DFT (PBEsol) gives alpha-V$_3$S (r2SCAN structure) a ballistic conductance per area (across the (001) plane) of 0.404 ×10¹⁵ S/m², a ballistic conductance per area (across the (100) plane) of 0.314 ×10¹⁵ S/m², a ballistic conductance per area (across the (110) plane) of 0.322 ×10¹⁵ S/m², a ballistic conductance per area (across the (101) plane) of 0.396 ×10¹⁵ S/m² and a ballistic conductance per area (across the (111) plane) of 0.388 ×10¹⁵ S/m².
HSE06 hybrid DFT gives La on the Hf site of an amorphous HfO$_2$ film stacked between Pt(111) electrodes (2.6 Å from the electrode's outer plane at interface 1, at a site bonded to 6 O, 9.9×10¹³ per cm²) (remark: one site in one model; includes another atom's leaving its site; run without spin) a number of Bader electrons that the electrode gains from the defect of -0.59 and a Bader charge of the La atom of 2.15 e.
r2SCAN+rVV10 gives a surface O atom (bonded to H and Zn, and to Si of the adsorbate; donating an H bond to Cl; 0.4 Å above the adsorbate-free surface's top heavy atom) beside reacted SiMe3Cl (split into C3H9Si (on O) and Cl (on In)) on amorphous InGaZnO$_4$ with 6.9 OH groups/nm² (coverage 0.86 per nm²) (remark: one small patch, and a learned potential made the glass; the surface is metastable, as it has a lower form; other products may be lower) a bond length O-H of 0.98 Å, a bond length O-Zn of 2.09 Å, a bond length O-Si (to the adsorbate) of 1.70 Å and a hydrogen-bond length from H to its acceptor (donated to Cl) of 2.13 Å.
ωB97X-D3(BJ) predicts that gaseous HfF4(NHMe2)⁺ (doublet, in loosely held pieces, cation of: (dimethylamine)tetrafluorohafnium) has a shortest Hf-F distance of 1.888 Å and a Hf-N distance of 4.699 Å.
one-shot HSE06 on r2SCAN+rVV10 orbitals and geometries predicts that a free-standing (100) film of 8 cation layers cut from tetragonal (P42/nmc) ZrO2 (indexed on a 3.6 × 3.6 × 5.2 Å cell, with 3 × (O replaced by NH) on each face per 37 Å² cell) (remark: not checked against measurements; it may have no barrier to the lower form; only metastable) has a surface energy (mean of both faces, relative to the crystal and free NH3 and H2O at 0 K) of 2.60 J/m2 and an energy relative to the bulk monoclinic (P21/c) phase and free NH3 and H2O at 0 K of 855.8 meV per cation.
r2SCAN meta-GGA predicts that the bound I–vacancy pair, with the vacancy on the Sc site, in cubic Al$_3$Sc (Pm-3m) (I next to 3 Sc and 9 Al, one Al atom moved from its own site to a site of Sc) has a vibrational energy ħω of I in the fixed host (lowest of three modes) of 11 meV, a vibrational energy ħω of I in the fixed host (middle of three modes) of 13 meV and a vibrational energy ħω of I in the fixed host (highest of three modes) of 15 meV.
r2SCAN with HSE06 band edges gives interstitial B in 3C-SiC (F-43m) (with the pure elements as reservoirs) (remark: a lower state may be missing; an unsure finite-size correction; not checked against measurements) a formation energy with Fermi level in mid gap of 4.42 eV and a most stable charge with Fermi level in mid gap of 3 e.
r2SCAN+rVV10 predicts that the reaction H2 → H* + H* on bare TiC(100) slab (1.21 nm² cell) (remark: this method missed its lab check on barriers) has an activation barrier (from the adsorbed state) of 0.78 eV and a transition-state energy (relative to the separated reactants) of 0.61 eV.
r2SCAN+rVV10 on r2SCAN geometries predicts that an added Mg atom in a-Si$_3$N$_4$ (Fermi level at mid-gap) (remark: not checked against measurements; a learned potential made the glass; no lower charge was tried; the guest binds to a flaw of the glass in some cells) has a most stable charge state of 0.00 e.
HSE06 hybrid DFT predicts that Re on Hf's site in monoclinic HfO2 (P21/c) (net spin 1 μB at charge +2 and 2 μB at charge +1) (remark: such values missed their lab check) has a relaxation energy (charge +2, from the geometry of charge +1) of 0.95 eV, a Huang Rhys factor (charge +2, from the geometry of charge +1) of 21, an effective phonon energy (charge +2, along the +2/+1 configuration coordinate) of 37 meV, a relaxation energy (charge +1, from the geometry of charge +2) of 1.01 eV, a Huang Rhys factor (charge +1, from the geometry of charge +2) of 23 and an effective phonon energy (charge +1, along the +2/+1 configuration coordinate) of 37 meV.
HSE06 (relaxed in HSE06) predicts that a-InGaZnO (In:Ga:Zn = 2:3:1) with one O atom replaced by Cl (remark: a learned potential made the glass; not checked against measurements; some of its traps are shallow in r2SCAN, and may ionise in a larger cell) has a standard deviation over sites of the transition level (+1/-1) of 0.41 eV.
TASK predicts that a Se vacancy with added F near the interface of amorphous HfO2 on monolayer WSe2 (1.6 Å into the monolayer WSe2 from interface 1) (remark: one site in one model; shallow levels aren't counted; includes a wider rearrangement of the stack; its depth differs with its charge) has a stable charge with the Fermi level at the VBM of monolayer WSe2 of 1 e and a stable charge with the Fermi level at the CBM of monolayer WSe2 of -1 e.
r2SCAN+rVV10 gives Y substituting for Hf at a (011)-oriented head-to-tail 90° domain wall in ferroelectric orthorhombic HfO$_2$ (Pca21) (a twin that exchanges b and c, by the operation (a,c,b), charge -1, defect at (0, 0, 0) of the non-polar parent's cell, one defect per 74 Å² of wall, wall moving with oxygen staying in its cation tetrahedron) (remark: not checked against measurements) a barrier for the same area of wall without the defect of 0.069 eV.
r2SCAN+rVV10 predicts that the reaction [C5H7O2]* + Mo(CO)6 → [C5H7O2]Mo(CO)5* + CO at a full inhibitor layer of acetylacetone (enol) (bound by Hacac + NH2* → C5H7O2* + NH3; 3.4 per nm²) on a-Si$_3$N$_4$ surface bearing 4.3 NH$_2$ groups and 4.3 NH groups per nm² (1.16 nm² cell) (remark: one patch of a glass that a learned potential made; the slab has a lower form) has a reacting Mo-O distance at the transition state of 2.73 Å and a reacting Mo-C distance at the transition state of 2.81 Å.
r2SCAN ΔSCF on r2SCAN+rVV10 geometries predicts that an O atom (bonded to C and Si, and to Ti of the surface) of intact adsorbed SiMe3(OEt) on clean (100) surface of TiN (coverage 0.86 per nm²) (remark: not checked against measurements; the hole is probably overscreened in this small cell) has a core-level O 1s binding-energy shift (relative to O bonded to C and Si in gaseous SiMe3(OEt), after adding the adsorbate-free surface's work function) of -0.56 eV and a final-state (screening) part of the O 1s shift (relative to O bonded to C and Si in gaseous SiMe3(OEt), after adding the adsorbate-free surface's work function) of -1.95 eV.
HSE06 hybrid DFT gives H_ad on free-standing ML MoSi$_2$N$_4$ (remark: such sites, shapes and spins missed their lab check) a net spin moment (charge +1) of 0.0 μB, a distance from the H atom to its nearest neighbour, N (charge +1) of 1.03 Å, a height of the H atom above the sheet's outer atomic plane (charge +1) of 1.09 Å, a Bader charge of the H atom (charge +1) of 0.45 e, a net spin moment (charge -1) of 0.0 μB and a distance from the H atom to its nearest neighbour, Si (charge -1) of 1.48 Å.
HSE06+rVV10 on r2SCAN+rVV10 geometries gives one Al atom on a perfect hexagonal SiO$_2$ bilayer sheet without a substrate (remark: the same calculation in r2SCAN+rVV10 missed its lab check) a binding energy (at its deepest site, against the free atom, positive if bound) of 0.19 eV and an energy relative to the free atom (at the transition state for passing through) of 0.75 eV.
ωB97M-V//r2SCAN+rVV10 predicts that an inhibitor layer of dichlorodimethylsilane (bound by SiMe2Cl2 + H* → SiC2H6Cl* + HCl) on methylated a-SiO$_2$ representing SiOCH, with surface densities of 2.8 nm⁻² for Si-CH$_3$ and 1.4 nm⁻² for OH (1.45 nm² cell) (remark: r2SCAN+rVV10 missed its lab check on layers' densities and losses; another form might fill its gaps; one patch of a glass that a learned potential made; the slab may have a lower form; this layer may not form) has a saturation coverage (until sites run out or further molecules gain over 0.5 eV less than the first) of 0.7 molecules per nm².
PBE0-D3(BJ) predicts that the gas-phase reaction SiEt4 + HF → SiEt3F + C2H6 has a magnitude of the transition state's imaginary frequency of 763 cm-1, a F-H distance in the transition state (breaking bond) of 1.266 Å, a Si-C distance in the transition state (breaking bond) of 2.213 Å, a C-H distance in the transition state (forming bond) of 1.271 Å and a Si-F distance in the transition state (forming bond) of 2.099 Å.
optB88-vdW//rev-vdW-DF2 predicts that conversion of the ring species cyclo[CCH$_2$CH$_2$CHCHCHCH$_2$CH]* to cyclo[CCCH$_2$CH$_2$CHCHCHCH$_2$]* with release of H* onto Rh(211) (remark: the same calculation in rev-vdW-DF2 missed its lab check) has an activation barrier from the adsorbed reactant of 0.46 eV.
CCSD(T)//ωB97X-D3(BJ) gives the gas-phase dissociation ZnH(tBu) → ZnH + tBu (remark: not checked against measurements) a bond dissociation energy at 0 K of 2.80 eV.
r2SCAN meta-GGA gives the ISF on (111) in a chemically disordered fcc Cu$_{0.917}$Pt$_{0.083}$ alloy (without segregation) (remark: this method missed its lab check) a fault energy of 64.4 mJ/m².
r2SCAN meta-GGA gives a near-interface hydrogen interstitial in HfO$_2$/SiO$_2$/strained Si$_{0.75}$Ge$_{0.25}$(001) (lattice-matched in plane to Si) (6.6 Å into the Si0.75Ge0.25 from interface 4, the lower (001) face of Si0.75Ge0.25 against SiO2, bonded to 2 Si at charge +1, bonded to 1 Si at charge -1, Fermi level at the VBM of Si0.75Ge0.25, against H2 molecules) (remark: one site in one model; not checked against measurements) a formation energy (charge +1) of 1.24 eV, a formation energy (charge 0) of 1.61 eV and a formation energy (charge -1) of 1.84 eV.
r2SCAN+rVV10 gives GaN(0001) with every outermost Ga singly capped (OH:H$_2$O = 3:1), following OH → Cl ligand exchange at 2.9 nm⁻² (1.05 nm² cell) (remark: the polar slab has an unscreened field; the starting surface has a lower form) a mean Bader charge (added Cl bonded to 1 Ga) of -0.64 e and a mean Cl-Ga bond length (added Cl bonded to 1 Ga) of 2.201 Å.